DFT results

| crystal | space group | system | theory | remark | result |
|---|---|---|---|---|---|
| amorphous In-Zn oxide (In:Zn = 1:2) | - | O atom (bonded to 1 In and 2 Zn at 1.90 to 2.04 Å), defect-free, quenched sample 2 | LAK on r2SCAN geometries | such values missed their lab check; a learned potential made the glass; the sign means little, as η is near 1 | NQCC C_Q for ¹⁷O 4.48 MHz |
| SiOCH model surface of methylated a-SiO$_2$ (2.8 Si-CH$_3$/nm², 1.4 OH/nm²) | - | reaction OH* + aniline → NHPh* + H2O, A = 1.45 nm² per cell | optB88-vdW//r2SCAN+rVV10 | not checked against measurements; one patch of a glass that a learned potential made; the slab may have a lower form | reaction energy to the adsorbed products, relative to the separated reactants -0.39 eV; net reaction energy with reactants and products at infinite separation 0.06 eV; ΔE$_{des}$ (gaseous product) 0.45 eV |
| NiCp adsorbed on Al/Ni-terminated NiAl(110) | - | - | r2SCAN+rVV10//rev-vdW-DF2 | the same calculation in rev-vdW-DF2 missed its lab check | formation energy w.r.t. Ni(s) + CH$_4$(g) + H$_2$(g) 5.62 eV |
| B3 AlP | - | Cu$_{\mathrm{i}}$ | DD-RSH-CAM + a hydrogenic model with r2SCAN's band mass | a lower state may be missing; not converged with the cell's size; less sure for a partly filled d or f shell; this method missed its lab check | ε(0/+1) − E$_v$ 2.44 eV; E$_c$ − ε(0/+1) 0.05 eV |
| non-crystalline Si$_3$N$_4$ with 4.3 surface NH$_2$ and 4.3 surface NH per square nanometer | - | (cyclopentadienyl)tris(dimethylamido)hafnium adsorbed on a full inhibitor layer of butanal (bound by butanal → C4H8O*; 0.9 per nm²), A = 1.16 nm² per cell | transition-state theory on r2SCAN+rVV10 | not checked against measurements; one patch of a glass that a learned potential made; the slab has a lower form; with estimated vibrations | Arrhenius parameter E$_a$ of molecular desorption at 250 °C 1.07 eV; log10 of the pre-exponential factor for molecular desorption in s⁻¹ at 250 °C 19.1; decadic logarithm of the molecular desorption rate constant in s⁻¹ at 150 °C 6.4; decadic logarithm of the molecular desorption rate constant in s⁻¹ at 250 °C 8.8; decadic logarithm of the molecular desorption rate constant in s⁻¹ at 350 °C 10.5 |
| the aqueous cleavage of the Sn-O bond of Sn(CH3)(OH)2-OSn(OH)2CH3 (a cluster model of a tin-oxo resist) by acetic acid | - | 3 further explicit waters, etchant at 1 mol/L, a path on which the metal first binds the new group | ωB97M-V/SMD//B3LYP-D4 | this method missed its lab check; includes the metal's uptake of water; the metal may hold too few waters; forms with a further bridge, which can be much lower, were left out | Gibbs free energy of association of the separated reactants into the reactant complex at 25 °C -4.8 kJ/mol; ΔG(INT) relative to isolated reactants (bond unbroken, new metal-bound group other than H₂O, T = 25 °C) -29.2 kJ/mol; G(product complex) − G(separated reactants) at 25 °C -19.6 kJ/mol |
| the reaction CH3CHNCH3* → CH3CNCH3* + H* on Al-terminated RuAl(100) | - | - | rev-vdW-DF2 | - | TS C···H distance (bond cleavage) 1.59 Å; magnitude of the imaginary vibrational wavenumber at the saddle point, slab kept rigid 727 1/cm; net atomic Bader charges summed over the adsorbate in the transition state -1.59 e; ZPVE correction to the forward barrier height -0.14 eV |
| indium gallium zinc oxide InGaZnO$_4$ | P2/m | Sn$_{\mathrm{In}}$, Ga and Zn ordered in rows, charge +1, on the In site with 6 O at 2.17 to 2.23 Å, atom: In with 6 O at 2.15 to 2.21 Å, 3.3 Å from the defect | HSE06 ΔSCF on r2SCAN geometries | such values missed their lab check, which had only other elements | indium 3d core-electron binding energy minus its value at the same site in the defect-free lattice 0.44 eV; In 3d core-level binding energy shift relative to the average over In sites in the perfect crystal 0.42 eV |
| monoclinic HfO2 | P21/c | interstitial N, net spin 0 μB at charge +1 and 1 μB at charge 0, in a metastable form at charge +1 | r2SCAN | a lower electronic state was found; one vibration describes it poorly; such values missed their lab check | HR factor, q = +1, starting at the q = 0 geometry 40; effective phonon frequency ħΩ for charge state +1 in the +1/0 configuration coordinate diagram 38 meV; effective phonon frequency ħΩ for charge state 0 in the +1/0 configuration coordinate diagram 31 meV |
| beta-Ga$_2$O$_3$ | - | Ni$_{\mathrm{Ga}}$, charge 0, spin 1/2, on the Ga site with 6 O at a mean 2.00 Å, about C1 symmetry, nucleus: Ga with 4 O at 1.81 to 1.87 Å, 3.37 Å from the atom with the most spin | r2SCAN on HSE06 geometries | the isotropic part lacks core polarization; in a test radical the isotropic part was over 25% off the all-electron value | gallium-69 contact hyperfine constant 13.0 MHz; b(⁶⁹Ga) (axial hf term, A∥ = a + 2b) 2.15 MHz |
| the reaction COH* → CO* + H* on Al-terminated Al3Ta(110) | - | - | rev-vdW-DF2 | - | TS O···H distance (bond cleavage) 1.33 Å; magnitude of the imaginary vibrational wavenumber at the saddle point, slab kept rigid 1351 1/cm; net atomic Bader charges summed over the adsorbate in the transition state -1.49 e; ZPVE correction to the forward barrier height -0.16 eV |
| gas-phase reaction PMe2(OEt) → PMe2 + OEt | - | - | PBE0-D3(BJ) | - | d(P-O) to the leaving ligand in the reactant 1.654 Å; total WMBO to the leaving ligand 0.82; relaxed force constant of the dissociating bond 396 N/m; Q$_{Bader}$(L), L = leaving ligand, reactant geometry -0.77 e; electronic dissociation energy with fragments kept at their geometries in the reactant 355 kJ/mol |